According to a photovoltaic cell's simulation (drift-diffusion, with HSE06's gap and AMSET on r²SCAN's bands), CaGeTe2 in R-3m (light: 638, lifetime: 1, gap: HSE06, bands: semilocal) has a cell efficiency under the laser at 638 nm of 60.3 %, an open-circuit voltage under the laser at 638 nm of 1.45 V, a short-circuit current per watt under the laser at 638 nm of 491 mA/W and a fill factor under the laser at 638 nm of 85 %. At the a photovoltaic cell's simulation (drift-diffusion, with HSE06's gap and AMSET on r²SCAN's bands) level, CuZn2InSe4 in I-42m shows a cell efficiency under the laser at 638 nm of 43.3 %, a fill factor under the laser at 638 nm of 83 %, a short-circuit current per watt under the laser at 638 nm of 504 mA/W and an open-circuit voltage under the laser at 638 nm of 1.04 V. According to a photovoltaic cell's simulation (drift-diffusion, with G0W0's gap and AMSET on r²SCAN's bands), antifluorite dimagnesium germanide in Fm-3m (light: 638, lifetime: 1, gap: G0W0, bands: semilocal) has a cell efficiency under the laser at 638 nm of 4.48 %, an open-circuit voltage under the laser at 638 nm of 0.20 V, a short-circuit current per watt under the laser at 638 nm of 434 mA/W and a fill factor under the laser at 638 nm of 53 %. At the a photovoltaic cell's simulation (drift-diffusion, with HSE06's gap and AMSET on r²SCAN's bands) level, GaAsSe in Pnma shows a cell efficiency under the laser at 638 nm of 50.2 %, a fill factor under the laser at 638 nm of 82 %, a short-circuit current per watt under the laser at 638 nm of 479 mA/W and an open-circuit voltage under the laser at 638 nm of 1.28 V.